Simulation summary

LaIr₃Cu₂ (P6/mmm, No. 191) by r²SCAN => bandgap calculated with spin–orbit coupling (SOC) 0.00 eV
Ag₆NiF₈ (R3̄, No. 148) by r²SCAN+U => valence band effective density of states Nv at 300 K 7.2e+20 per cm³, energy separation to the next valence band of the same spin 0.00 eV, energy offset to the valence-band maximum of the other spin channel 0.07 eV
Ag₃SeO₃F₃ (R3, No. 146) by r²SCAN => nearest-neighbour Se–O distance 1.69 Å, nearest-neighbour Se–F distance 2.04 Å, nearest-neighbour Ag–O distance 2.32 Å, nearest-neighbour Ag–F distance 2.37 Å
ordered BaCu₂Sb₁.₅As₀.₅ (P4̄m2, No. 115) by r²SCAN => average interband contribution to Im(ε) in the 800–2500 nm range 17